{"formula": "Ge3Si3N8", "sg": "P-6", "case": "neutral Si(N) defect (next to 2 Ge and 1 Si), simulation box of 28 atoms", "xc": "DFT-r2SCAN", "remark": "doubtful", "net spin moment of the cell [μB]": 0.333, "largest spin moment on one atom [μB]": 0.044}
{"formula": "beta-Ge3N4", "sg": "P6_3/m", "case": "neutral V(N) defect (site 2 of 2), simulation box of 28 atoms", "xc": "WC", "remark": "doubtful", "net spin moment of the cell [μB]": 0.489, "largest spin moment on one atom [μB]": 0.081}
{"formula": "K2NiF4", "sg": "I4/mmm", "case": "neutral V(Ni) defect, simulation box of 28 atoms", "xc": "WC", "net spin moment of the cell [μB]": 0.000, "largest spin moment on one atom [μB]": 1.366}
{"formula": "MoO3-II", "sg": "P2_1/m", "case": "Nb(Mo) defect, 1 out of 8", "xc": "LDA+U", "remark": "doubtful", "net spin moment of the cell [μB]": 0.127, "largest spin moment on one atom [μB]": 0.067}
{"formula": "Ga2AlAs3", "sg": "Cm", "case": "neutral V(As) defect (next to 1 Al and 3 Ga), simulation box of 30 atoms", "xc": "rSCAN", "net spin moment of the cell [μB]": 1, "largest spin moment on one atom [μB]": 0.162}
{"formula": "Al4P3Sb", "sg": "Amm2", "case": "neutral P vacancy (site 1 of 2), 32-atom cell", "xc": "LAK", "remark": "doubtful", "net spin moment of the cell [μB]": 0.905}
{"formula": "SrHBr", "sg": "P4/nmm", "case": "S(Br) defect, 1 out of 16", "xc": "DFT-r2SCAN", "net spin moment of the cell [μB]": 1, "largest spin moment on one atom [μB]": 0.603}
{"formula": "Zr3N4", "sg": "I4_1/amd", "case": "neutral V(Zr) defect (4-fold site), simulation box of 28 atoms", "xc": "DFT-PBE", "remark": "doubtful: the moment doesn't fit the electron count, so bands are partly filled on this k-mesh", "net spin moment of the cell [μB]": 3.185, "largest spin moment on one atom [μB]": 0.432}